DFT results

Crystal	Symmetry	Case	Theory	Result
NiWAs2	P63/mmc, No. 194	-	mBEEF	mean density of states in a window of roughly ±0.2 eV centred on E_F 0.292 states/eV per atom
NiVO4	C2/m	+3% uniaxial strain along [010]	r2SCAN+rVV10	calculated VBM–CBM gap 0.00 eV
CsRb3Cd4O2S4	P1	-	r2SCAN meta-GGA	mass per unit volume 4.545 g/cc; ⟨d_NN⟩ 2.497 Å; cell parameter a 6.871 Å; unit cell dimension b 7.396 Å; c-axis lattice parameter 8.388 Å; S-site bond length averaged over the 3 nearest neighbours 2.614 Å
Sr2SiO4	I4/mmm, No. 139	-	DFT (PBEsol)	elastic stiffness constant C13 88.71 GPa; elastic stiffness constant C33 253.7 GPa; elastic stiffness constant C44 74.48 GPa; Voigt-Reuss-Hill Poisson ratio ν_VRH 0.248; aggregate compressional wave velocity V_P 6.896 km s⁻¹; v_t (polycrystal) 3.992 km s⁻¹
Ge2Si3	Imma, No. 74	(010)-plane biaxial strain: +2%	DFT (PBEsol)	V/N 21.7 Å3/atom
CaPdO3	P63mc, No. 186	-	r2SCAN meta-GGA	reciprocal of the direction-averaged inverse hole effective mass 2.061 m_0
Pd4Cu3Sn2	C2/m, No. 12	(100)-plane biaxial strain: +2%	HISS	mean density of states in a window of roughly ±0.2 eV centred on E_F 0.218 states/eV per atom; mean biaxial stress (tension positive) 4.408 GPa
SrMnSn	P4/nmm, No. 129	at 1.5 GPa	PBEsol+DMFT	calculated VBM–CBM gap 0.00 eV